Simulation summary

r2SCAN+rVV10 predicts that (cyclopentadienyl)indium adsorbed on a full inhibitor layer of aniline (bound by aniline + OH* → C6H6N* + H2O; 4.5 per nm²), less one molecule per cell, on amorphous Al<sub>2</sub>O<sub>3</sub> with 7.2 OH/nm² (1.11 nm² surface unit cell) (remark: one patch of a glass that a learned potential made; the slab has a lower form) has a closest In···H contact, In of the molecule to H of an inhibitor of 3.11 Å, an In height of the precursor above the pristine layer's top heavy atom of 2.8 Å and a net QTAIM (Bader) charge of the adsorbed species of 0.02 e.